First-principles data

compound & space group & case & method & remark & result \\
\hline
cubic Al$_{3}$Sc intermetallic & Pm$\bar{3}$m & freestanding (111) thin film (t = 0.71 nm), 3 atomic layers, with 3.5 H atoms/nm² adsorbed in an ordered layer on the top face, 300 K, current along [1-21] & DFT-r2SCAN & not checked against measurements; for the clean film: very sensitive to the Fermi level & ballistic conductance relative to the clean film along the same crystal direction 1.32 \\
cubic BAs & F$\bar{4}$3m & Br interstitial, in the lowest form on its migration path & DFT-r2SCAN & not checked against measurements & defect relaxation volume in charge state +1 at E$_{F}$ = E$_{VBM}$ 29.9 Å³; defect relaxation volume in charge state +1 at E$_{F}$ = E$_{CBM}$ 28.8 Å³ \\
aqueous-phase scission of the silicon–oxygen bond in SiF$_{3}$-OSi(OH)$_{3}$ (a molecular model for SiO$_{2}$) by H$_{3}$PO$_{4}$ & - & 4 further explicit waters, etchant at 1 mol/L, associative path & ωB97M-V/SMD//B3LYP-D4 & this method missed its lab check; the vibrations don't confirm a saddle & E$_{el}$(TS5, Si–O cleavage) − E$_{el}$(separated reactants) -40.0 kJ/mol \\
zinc-blende CdTe & F-43m & I on Te's site, charge +1, atom: Te with 4 Cd at 2.79 to 2.86 Å, 4.7 Å from the defect & HSE06 ΔSCF on r²SCAN geometries & such values missed their lab check, which had only other elements & Te 3d binding energy shift with respect to the pristine bulk 0.31 eV \\
aqueous cleavage of the Sn-O bond of Sn(CH3)2(OH)-OSn(OH)2CH3 (a cluster model of a tin-oxo resist) by water & - & 3 further explicit waters, in pure water, hydrolysis & PBE0-D3(BJ)/SMD//B3LYP-D4 & this method missed its lab check; includes the metal's uptake of water; the metal may hold too few waters; forms with a further bridge, which can be much lower, were left out & Gibbs free energy of association of the separated reactants into the reactant complex at 25 °C 2.7 kJ/mol; Gibbs energy ΔG of the post-reactive complex relative to the reactants at infinite separation (25 °C) 5.2 kJ/mol \\
aluminum nitride (AlN) & - & Al monovacancy next to a Mg dopant on an Al site, net spin 2 μB at charge 0 and 3 μB at charge -1 & DFT-HSE06 & the spin is unsure; may be a broken-symmetry spin state & total mass-weighted distortion ΔQ (0/-1) 0.93 amu^½ Å; largest atomic displacement between the 0 and -1 charge states 0.09 Å \\
zinc blende ZnO doped with In on 12.5% of cation sites, charge-compensated by cation vacancies on 6.25% of cation sites & - & stress-free, one quasi-random Zn39In6O48 cell & HSE06 on r²SCAN+rVV10 geometries & this method missed its lab check & calculated band gap (counting any defect levels) 2.0 eV \\
gas-phase proton-transfer reaction GeCl$_{4}$ + HN(CH$_{3}$)$_{2}$ → GeCl$_{3}$N(CH$_{3}$)$_{2}$ + HCl & - & - & transition-state theory with Eckart tunneling on ωB97M-V//ωB97X-D3(BJ) & this method missed its lab check on rates & log₁₀ of the rate coefficient in cm³ molecule⁻¹ s⁻¹ at 100 °C in the high-pressure limit -18.5; log₁₀ of the rate coefficient in cm³ molecule⁻¹ s⁻¹ at 200 °C in the high-pressure limit -17.7; log₁₀ of the rate coefficient in cm³ molecule⁻¹ s⁻¹ at 300 °C in the high-pressure limit -17.2; log₁₀ of the rate coefficient in cm³ molecule⁻¹ s⁻¹ at 400 °C in the high-pressure limit -16.8 \\
hydroxylated ($\bar{1}$11) surface of monoclinic ZrO$_{2}$ with 4.5 bridging OH groups per nm² & - & surface O atom (bonded to Zr, and to Zr of the adsorbate; accepting an H bond from O; 0.3 Å above the adsorbate-free surface's top heavy atom) beside the adsorbed product of the step O-Zr(C5H5)(NMe2)2* + O3 → O-Zr(C5H5)(NMe2)(NMeCH2-OOOH)* (earlier: ZrCp(NMe2)3 binds at O-H and loses NMe2 as HNMe2), coverage 0.75 per nm² & r²SCAN on r²SCAN+rVV10 geometries & the product may have lower forms & atoms-in-molecules (AIM) charge on O in the ground state -1.22 e; Bader charge on O in the core-hole state, including the charge of the hole -0.77 e \\
V_O near the HfO$_{2}$/Ge(001) interface & - & 1.2 Å into the amorphous HfO2 from interface 1, the upper (001) face of Ge against HfO2, at a site bonded to 1 Ge + 1 Hf & TASK & one site in one model; one charge is only metastable; includes a wider rearrangement of the stack; the defect moves or rebonds away from this site; not converged with the cell's size; a lower structure may be missing; the same calculation in HSE06 missed its lab check & thermodynamic transition level ε(+2/+1) relative to the Ge valence band maximum 3.21 eV; thermodynamic transition level ε(+2/0) relative to the Ge valence band maximum 1.58 eV \\
diamond(100)-(2×1), with one H on each dimer atom, after replacing 7.9 H per nm² by Cl & - & reaction H(surface) + 1/2 Cl2(g) → Cl(surface) + 1/2 H2(g), 1.01 nm² cell & rev-vdW-DF2//r²SCAN+rVV10 & r2SCAN+rVV10 missed its lab check on metals & mean reaction energy between zero coverage and this coverage -0.19 eV \\
cluster of 3 tin atoms on the bare (001) face of C54 TiSi$_{2}$ & - & lowest form found, unreacted with the surface & RPBE & the same calculation in r2SCAN+rVV10 missed its lab check; rests on an intact structure that is metastable against reacting with the surface; the thin slab distorts; the surface is metastable, as it has a lower form & −E$_{form}$ per atom of the adsorbed cluster, relative to isolated adatoms (positive = stable) -0.11 eV; detachment energy of one atom to an isolated adatom -0.26 eV; E$_{bind}$ per atom, free-atom reference (positive = stable) 3.21 eV \\